Simulation summary

compound; space group; system; functional; net spin magnetization summed over all Al sites [electrons]; net spin magnetization summed over all N sites [electrons]; net spin magnetization summed over all O sites [electrons]
θ-Al2O3; C2/m; point defect N_O, charge state +2, total spin 1/2, O site with CN = 3 (avg. O–Al 1.83 Å), point group ≈ C1; r2SCAN on HSE06 geometries; 0.01; 0.70; 0.29